According to DFT (r2SCAN), NbV2S in I-42m has a ΔHf of -0.6 eV atom⁻¹.
At the r2SCAN+rVV10 level, NaLiZnS2 in No. 156 shows a ΔHf of -1.3 eV atom⁻¹.
At the DFT (r2SCAN) level, alpha-silver gallium oxide shows a ΔHf of -1.4 eV atom⁻¹.
According to r2SCAN+rVV10, Ga2SbS4 in P4/nnc has a ΔHf of -0.7 eV atom⁻¹.
According to DFT (r2SCAN), BiU2ON in No. 119 has a ΔHf of -1.9 eV atom⁻¹.
At the r2SCAN+rVV10 level, Ba2LaPt in No. 129 shows a ΔHf of -0.6 eV atom⁻¹.
At the r2SCAN+rVV10 level, NaGeSbTe3 in No. 156 shows a ΔHf of -0.4 eV atom⁻¹.
According to r2SCAN+U, MgNiSiO4 in No. 62 has a ΔHf of -2.6 eV atom⁻¹.
At the r2SCAN+rVV10 level, brownmillerite dicalcium aluminate shows a ΔHf of -3.4 eV atom⁻¹. When Ca2Al2O5 (phase not stated) is measured, the formation enthalpy is -707 kcal/mol (298 K).
At the DFT (r2SCAN) level, Sc6ZrS8 in No. 225 shows a ΔHf of -2.1 eV atom⁻¹.
According to hybrid DFT (HSE06), zircon-type scandium phosphate has a ΔHf of -3.1 eV atom⁻¹.
At the DFT (r2SCAN) level, Zr3Al in Pm-3m shows a ΔHf of -0.3 eV atom⁻¹.
According to DFT (r2SCAN), YCuSi2 in No. 63 has a ΔHf of -0.6 eV atom⁻¹.
According to DFT (r2SCAN), zinc-blende copper(I) bromide has a ΔHf of -0.3 eV atom⁻¹. When CuBr (F-43m) is measured, the formation enthalpy is -105 kJ/mol (single crystal, 298.15 K).
At the hybrid DFT (HSE06) level, calcium indate in No. 62 shows a ΔHf of -2.0 eV atom⁻¹.
At the r2SCAN+rVV10 level, LaTb2Se4 in No. 122 shows a ΔHf of -2.2 eV atom⁻¹.